{"formula": "rhombohedral B4Cd3O12Zn3", "sg": "R3", "xc": "r2SCAN", "cell volume per atom [Å³/atom]": 11.5}
{"formula": "tetragonal Nb2SnV", "sg": "P42/mmc", "xc": "r2SCAN", "cell volume per atom [Å³/atom]": 17.9}
{"formula": "Na3Pm2(BO3)3", "sg": "Amm2", "xc": "r2SCAN", "cell volume per atom [Å³/atom]": 11.7}
{"formula": "tetragonal AgLa2Sc", "sg": "P4mm", "xc": "r2SCAN", "cell volume per atom [Å³/atom]": 28.8}
{"formula": "cubic Cs2I6InSc", "sg": "Fm-3m", "xc": "r2SCAN+rVV10", "cell volume per atom [Å³/atom]": 45.5}
{"formula": "monoclinic F3Mn8O13", "sg": "Pm", "xc": "r2SCAN+U", "cell volume per atom [Å³/atom]": 10.0}
{"formula": "monoclinic Ra2S4V", "sg": "P21/m", "xc": "r2SCAN+rVV10", "cell volume per atom [Å³/atom]": 28.5}
{"formula": "tetragonal Al5NbRh4", "sg": "P4/mmm", "xc": "r2SCAN", "cell volume per atom [Å³/atom]": 13.9}
{"formula": "orthorhombic AlAuGaTi", "sg": "Pmmm", "xc": "r2SCAN", "cell volume per atom [Å³/atom]": 15.8}
{"formula": "monoclinic AgFO2", "sg": "P21", "xc": "r2SCAN+rVV10", "cell volume per atom [Å³/atom]": 13.4}
{"formula": "orthorhombic HfMg3Pt2", "sg": "Pmc21", "xc": "r2SCAN", "cell volume per atom [Å³/atom]": 18.4}
{"formula": "tetragonal NbSb2Ta5", "sg": "P-4m2", "xc": "r2SCAN", "cell volume per atom [Å³/atom]": 18.3}
{"formula": "tetragonal MoRh9Sc2", "sg": "P4/mmm", "xc": "r2SCAN", "cell volume per atom [Å³/atom]": 14.5}
{"formula": "rhombohedral Br6Ga2Pa", "sg": "R-3", "xc": "r2SCAN+rVV10", "cell volume per atom [Å³/atom]": 34.2}
{"formula": "monoclinic LiTe6Th2Tl3", "sg": "C2/m", "xc": "r2SCAN+rVV10", "cell volume per atom [Å³/atom]": 35.3}
{"formula": "MgFe2PaO6", "sg": "R3", "xc": "r2SCAN+U", "cell volume per atom [Å³/atom]": 11.7}
{"formula": "Mg4Cu2Zn3", "sg": "C2/m", "xc": "r2SCAN", "cell volume per atom [Å³/atom]": 16.8}
{"formula": "tetragonal La4N2Sb3Sr2", "sg": "I4/mmm", "xc": "r2SCAN+rVV10", "cell volume per atom [Å³/atom]": 29.5}
{"formula": "tetragonal HfOScZr2", "sg": "P4/mmm", "xc": "r2SCAN", "cell volume per atom [Å³/atom]": 18.4}
{"formula": "Ti4AgSi4", "sg": "C2/m", "xc": "r2SCAN", "cell volume per atom [Å³/atom]": 15.2}
{"formula": "monoclinic C3Nb4Si3Ta2", "sg": "C2/c", "xc": "r2SCAN", "cell volume per atom [Å³/atom]": 13.8}
{"formula": "tetragonal Au2Ca3In", "sg": "P4/mmm", "xc": "r2SCAN", "cell volume per atom [Å³/atom]": 25.1}
{"formula": "BeSn2Br6", "sg": "C2/c", "xc": "r2SCAN+rVV10", "cell volume per atom [Å³/atom]": 30.7}
{"formula": "RbTl2CeI8", "sg": "P-1", "xc": "r2SCAN+rVV10", "cell volume per atom [Å³/atom]": 41.5}